DFT results

Crystal  Symmetry  Functional  Scandium electric field gradient (V<sub>zz</sub>) [×10²¹ V/m²]  Asymmetry parameter of the electric field gradient at Sc  Sc quadrupolar coupling constant C<sub>Q</sub> (absolute value) [MHz]  Highest nuclear quadrupole resonance frequency of scandium [MHz]  Molybdenum electric field gradient (V<sub>zz</sub>) [×10²¹ V/m²]  Asymmetry parameter of the electric field gradient at Mo
monoclinic ScMo<sub>2</sub>Mn<sub>9</sub>  C2  r2SCAN  1.46  0.32  7.79  1.65  2.85  0.83